DFT results

When N3TiVW (space group Amm2) is calculated with PET-MAD-S 1.6 (machine-learned potential), the ΔHf is -1.2 eV/atom.